Computed values

trigonal Ca1 Eu2 Po3 in #164
functional: r2SCAN+rVV10
energy of formation: -1.66 eV/atom

tetragonal Ag2 Al1 Au2 In1 Li2 in #115
functional: DFT (r2SCAN)
energy of formation: -0.39 eV/atom

trigonal Cr2 Ho1 K1 O8 in #164
functional: DFT (r2SCAN)
energy of formation: -2.41 eV/atom

berryite (Ag2Pb3Bi7Cu3S16)
functional: DFT (r2SCAN)
energy of formation: -0.42 eV/atom

monoclinic Cu2 Ge4 Sc3 in #12
functional: DFT (r2SCAN)
energy of formation: -0.64 eV/atom

monoclinic As1 Cl6 Cs1 in #15
functional: r2SCAN+rVV10
energy of formation: -1.16 eV/atom

Ca2Pt3GaGe4 in P-4m2
functional: DFT (r2SCAN)
energy of formation: -0.73 eV/atom

RbSmHgTe3 in Cmcm
functional: r2SCAN+rVV10
energy of formation: -1.18 eV/atom

orthorhombic Ag1 Nb3 in #65
functional: DFT (r2SCAN)
energy of formation: 0.07 eV/atom

tetragonal Ag2 Mg6 Y1 in #123
functional: DFT (r2SCAN)
energy of formation: -0.11 eV/atom

orthorhombic Ag2 Au2 Sr7 in #44
functional: DFT (r2SCAN)
energy of formation: -0.40 eV/atom

tetragonal Ga2 Sr1 Zn6 in #123
functional: DFT (r2SCAN)
energy of formation: -0.20 eV/atom

tetragonal Ir1 Os1 P2 Rb1 in #119
functional: DFT (r2SCAN)
energy of formation: -0.66 eV/atom

orthorhombic In3 Sc2 Zn1 in #69
functional: DFT (r2SCAN)
energy of formation: -0.41 eV/atom

A15 Cr3Ir
functional: DFT (r2SCAN)
energy of formation: -0.04 eV/atom

rhombohedral Cd1 F12 Li6 in #148
functional: DFT (r2SCAN)
energy of formation: -2.27 eV/atom